When a complex of substitutional boron and substitutional oxygen (BC–OC) in diamond (carbon) (charge 0, spin 1/2, about Cs symmetry, nucleus: C with 4 C at 1.53 to 1.54 Å, 3.71 Å from the atom with the most spin, mean of 2 alike) is calculated with HSE, the isotropic HFCC for ¹³C is 11.2 MHz, the axial component b of the carbon-13 hyperfine tensor (A∥ = a + 2b) is 1.39 MHz, the net unpaired spin inside the atomic Voronoi polyhedron is 0.010 electrons, the integrated s spin density inside the atomic PAW sphere is 0.002 electrons and the Np↑ − Np↓ in the atom's PAW sphere is 0.005 electrons.

When cubic Mo₃Al (space group Pm3̄n) (Cr₃Si-type, uniaxial tension along [100], other stress components relaxed) is calculated with r²SCAN, the strain energy at 15% tensile strain is 294.9 meV/atom and the strain energy at 17.5% tensile strain is 378.1 meV/atom.

We ran LDA + Kubo-Greenwood on PBEsol geometries on a random distribution of Mo on the Rh sublattice of cubic rhodium metal (Rh) (space group Fm3̄m) (N_defects/N_sites = 5.8/100, static ions, directional average) and found that its residual (zero-temperature) resistivity is 11.8 μΩ·cm and its ρ_res/c (c = defect concentration) is 2.0 μΩ cm per % of sites.

When an O vacancy with added H near the interface of SiO₂ on the polar faces of 4H-SiC (5.0 Å inside the amorphous SiO₂ layer from interface 1, which it forms with the Si face ((0001)) of 4H-SiC) is calculated with HISS (remark: one site in one model; one charge is only metastable; the passivant doesn't stay bonded at the defect; its depth differs with its charge; the same calculation in HSE06 missed its lab check), the Fermi level above the 4H-SiC VBM at which charge states +3 and +1 have equal formation energy is -0.52 eV and the Fermi level above the 4H-SiC VBM at which charge states +2 and +1 have equal formation energy is -1.66 eV.